Computed values

According to r2SCAN+D3(BJ)-ATM, a neutral Ga vacancy (site 1 of 3) in In5Ga3Se8 [Pm] (32-atom cell) has a highest spin moment of any atom of 0.106 Bohr magnetons.